First-principles data

Within PBEsol, the band of the O-H stretch of hydrogen-bonded OH bonded to Hf and Si (one mode per cell) at the reacting site before the step O-HfCl3* + H2S → O-HfCl2(SH)* + HCl (earlier: HfCl4 binds at O-H and loses Cl as HCl) on (101)-oriented alpha-cristobalite SiO2 with 4.9 Q3 Si-OH surface sites per nm² (1.6 nm² cell) (remark: such values missed their lab check in r2SCAN+rVV10) is found to have a wave number (harmonic) of 3267 cm^-1.
The band of the rock of CH3 bonded to C (mixed with the N-C stretch of CH3 bonded to N; the lower in wavenumber of 2 such; one mode per cell) at the reacting site after the step Si-H* + Hf(NEtMe)4 → Si-NEtMe* + HfH(NEtMe)3 on Si(100)-(2×1), with one H on each dimer atom (1.2 nm² cell) was studied in PBEsol (remark: the product may have lower forms), where its wave number (harmonic) equals 1000 cm^-1.